Within mBEEF, PbCdSn2Se4 [Imma] is found to have a theoretical Eg of 0.00 eV.
Within DFT-PBEsol, monoclinic Cs3RhF6 [C2/m] ([010] axis strained uniaxially by -2%) is found to have a theoretical Eg of 2.03 eV.
orthorhombic ordered Cd0.5Mg0.5Se0.875Te0.125 [Pmm2] was studied in DFT-HSE06, where its theoretical Eg equals 2.17 eV.
Within HSE12s, K2AuGaF6 [C2/m] is found to have a theoretical Eg of 5.04 eV.
tetragonal ordered Al2Sn0.5Si0.5Te [I-4] (+2% biaxial strain parallel to (001)) was studied in SOGGA11-X, where its theoretical Eg equals 3.07 eV.
Within PBEsol+DMFT, orthorhombic ReMoSe4 [Cmm2] is found to have a theoretical Eg of 0.00 eV.
trigonal ordered Ba0.5Sr0.5SeO4 [P-3m1] (at the lattice parameters of BaSrS2O8) was studied in DFT-PBEsol, where its theoretical Eg equals 3.83 eV.
monoclinic Pb2SnZnTe4 [Pm] was studied in vdW-DF2, where its theoretical Eg equals 0.78 eV.
trigonal Pt2Al3 [P-3m1] ([0001] axis strained uniaxially by +2.4%) was studied in DFT-PBEsol, where its theoretical Eg equals 0.00 eV.
C5H10N2Te2 [C2/c] (at 2 GPa) was studied in r²SCANh, where its theoretical Eg equals 1.95 eV.
rhombohedral CdGaSbTe [R3m] was studied in HSE03, where its theoretical Eg equals 0.44 eV.
monoclinic ordered CdS0.75Se0.25 [Pm] was studied in DFT-HSE06, where its theoretical Eg equals 1.92 eV.
Measurements on unstrained Mo0.5Ru0.5 (alloy) find a band gap of 0 eV (a metal, no gap). Within r²SCAN+SOC, rhombohedral MoRu [R-3m] (at the lattice parameters of MoAg) is found to have a theoretical Eg of 0.00 eV.
Within DFT-PBEsol, hexagonal ordered Cs2.5K0.5Sb [P-6m2] (at the lattice parameters of Cs5KBi2) (remark: doubtful: the gap is so narrow that the bands may be crossed or inverted) is found to have a theoretical Eg of 0.02 eV.
hexagonal BaFe4O7 [P63/m] was studied in HSE12s (remark: not the ground state), where its theoretical Eg equals 3.58 eV.
Within DFT-PBEsol, CaZn2O3 [Immm] is found to have a theoretical Eg of 1.26 eV.
Within DFT-r2SCAN, trigonal Hg5ZnS2Te4 [P3m1] ([1-100] axis strained uniaxially by +2%) is found to have a theoretical Eg of 0.00 eV.
Within LAK, cubic GeC2P4 [Pn-3m] is found to have a theoretical Eg of 0.00 eV.
La2PtNi3 [R-3m] was studied in DFT-r2SCAN, where its theoretical Eg equals 0.00 eV.
rhombohedral MgSc2SiO6 [R-3] was studied in OFR2, where its theoretical Eg equals 4.77 eV.
rhombohedral ZnIn4P4S [R3m] was studied in DFT-HSE06, where its theoretical Eg equals 1.39 eV.
tetragonal TiCo4Al3 [I4/mmm] was studied in PBEsol+DMFT, where its theoretical Eg equals 0.00 eV.
Within DFT-HSE06, cubic Cu3Ag [Pm-3m] (at the lattice parameters of Pt3Ag) is found to have a theoretical Eg of 0.00 eV.
orthorhombic Cs2Cu2ZrTe4 [C222] (-2.25% biaxial strain parallel to (001)) was studied in revM11, where its theoretical Eg equals 6.17 eV.